First-principles data

monoclinic Na<sub>2</sub>Pr<sub>4</sub>O<sub>2</sub>Cl<sub>9</sub> (P2<sub>1</sub>/m) | r2SCAN meta-GGA | effective valence band density of states (300 K): 3.1e+20 cm^-3 | energy offset ΔE to the next same-spin valence band: 0.00 eV
hexagonal HfRhPt (P6<sub>3</sub>/mmc) | r2SCAN meta-GGA | interband ε<sub>2</sub> at 0.5 eV: 65 | interband ε<sub>2</sub> at 0.75 eV: 41 | interband ε<sub>2</sub> at 1 eV: 23 | interband ε<sub>2</sub> at 1.25 eV: 21 | interband ε<sub>2</sub> at 1.5 eV: 14 | interband ε<sub>2</sub> at 2 eV: 25
orthorhombic tin(II) selenide (Fmm2) | r2SCAN+rVV10 | resistivity–mean free path product along the worst axis: 349 ×10⁻¹⁶ Ω m²
tetragonal Ca<sub>3</sub>Pd<sub>5</sub>Al<sub>2</sub> (P4/mbm) | r2SCAN meta-GGA | Re ε<sub>r</sub> at 633 nm wavelength: -10 | absorptive part ε<sub>2</sub> of the complex permittivity for 633 nm light: 7.4
tetragonal Ti<sub>8</sub>FeNi<sub>3</sub> (P4/mmm) | r2SCAN meta-GGA | Ti 3d partial density of states at the Fermi level per eV per Ti atom: 0.71 | Fe 3d partial density of states at the Fermi level per eV per Fe atom: 0.52 | Ni 3d partial density of states at the Fermi level per eV per Ni atom: 0.46
triclinic titanium(III) bromide (P-1) | r2SCAN+U+rVV10 | formation energy per atom: -1.43 eV per atom [measured: TiBr3 (BiI3 type, R-3): formation enthalpy -131.5 kcal/mol, or -1.426 eV/atom (298 K)]
HoCo2Si2 (I4/mmm, No. 139) | r2SCAN meta-GGA (remark: 4f levels left out) | calculated energy gap: 0.00 eV
hexagonal Ti<sub>3</sub>Rh<sub>5</sub>Pd (P6<sub>3</sub>/mcm) | r2SCAN meta-GGA | 400–700 nm absorption cross section per volume of a sphere in water in the small-particle limit: 6.9 μm²/μm³ | 700–1350 nm absorption cross section per volume of a sphere in water in the small-particle limit: 2.7 μm²/μm³
trigonal Ag<sub>2</sub>NpSe<sub>3</sub> (P31m) | r2SCAN+rVV10 shifted to the HSE06 gap | static refractive index n(0): 2.86 | electronic dielectric constant: 8.17 | n(589 nm): 3.38 | long-wavelength birefringence: 0.146 | optical anisotropy Δn (589 nm): 0.502 | photon energy hν at the 1 per micron onset of direct absorption: 1.71 eV
orthorhombic La<sub>6</sub>Ge<sub>2</sub>Si (Immm) | r2SCAN meta-GGA | mean Bader basin volume V<sub>Bader</sub> of La: 29.1 Å3 | mean Bader basin volume V<sub>Bader</sub> of Ge: 29.2 Å3 | mean Bader basin volume V<sub>Bader</sub> of Si: 37.3 Å3
CaHfZrIr2 (I-4m2) | r2SCAN meta-GGA | Bader partial charge averaged over Ca sites: 1.42 e | Bader partial charge averaged over Hf sites: 1.45 e | Bader partial charge averaged over Zr sites: 1.48 e | Bader partial charge averaged over Ir sites: -2.17 e
orthorhombic MgCdSnO<sub>4</sub> (Imma) | r2SCAN shifted to the HSE06 gap | static refractive index n(0): 1.89 | electronic dielectric constant: 3.57 | n(589 nm): 1.94 | long-wavelength birefringence: 0.055 | optical anisotropy Δn (589 nm): 0.060 | Abbe coefficient: 22
rhombohedral CaAg<sub>2</sub>SnBr<sub>6</sub> (R-3) | r2SCAN+SOC | valence-band spin splitting: 0.00 meV | spin-splitting parameter α of the valence band: 0.00 eV Å | conduction band spin-splitting energy: 0.00 meV | conduction band spin splitting parameter α<sub>c</sub>: 0.00 eV Å
monoclinic Ba<sub>2</sub>SrY<sub>2</sub>Cu<sub>2</sub>PtO<sub>10</sub> (C2/m) | r2SCAN meta-GGA | DOS effective mass m<sub>d</sub>* of the conduction band: 19 mₑ | effective conduction band density of states (300 K): 2e+21 cm^-3 | spacing of the two lowest conduction bands in the spin channel of the CBM: 0.92 eV | hole mass: 5.4 mₑ | DOS effective mass m*<sub>DOS</sub> (holes): 5.3 mₑ | effective valence band density of states (300 K): 3.1e+20 cm^-3
tetragonal Zr<sub>2</sub>NiPdAg<sub>2</sub>In<sub>2</sub> (P-4m2) | r2SCAN meta-GGA | interband ε<sub>2</sub> at 0.5 eV: 21 | interband ε<sub>2</sub> at 0.75 eV: 33 | interband ε<sub>2</sub> at 1 eV: 33 | interband ε<sub>2</sub> at 1.25 eV: 26 | interband ε<sub>2</sub> at 1.5 eV: 21 | interband ε<sub>2</sub> at 2 eV: 13
orthorhombic Y<sub>2</sub>AlSn (Amm2) | r2SCAN meta-GGA | N(E<sub>F</sub>) with SOC: 0.64 per eV per atom